Calculated properties

PBEsol ΔSCF on r2SCAN+rVV10 geometries gives a Cl atom (in Cl2HSi; bonded to Si; one of 2 alike) of reacted SiHCl3 (split into Cl2H2OSi (with OH from the slab, with no bond to the surface) and Cl (on Si)) on Si(100)(2×1) with 0.5 ML OH and 0.5 ML H paired on each dimer, with OH confined to one side of the row (surface coverage 0.85 nm⁻²) (remark: not checked against measurements; other products may be lower) a Cl 2p3/2 BE shift (reference: Cl attached to Si in SiHCl3 vapor) of -1.99 eV.

HSE06 on r2SCAN geometries gives an O atom (bonded to 1 In, 1 Ga and 1 Zn at 1.81 to 2.10 Å) (the lower in coupling of 2 such) in reduced-density amorphous InGaZnO4 (ρ = 5.53 g cm⁻³) (pristine, quenched model 1) (remark: such values missed their lab check; a learned potential made the glass) a ¹⁷O C_Q of 4.59 MHz.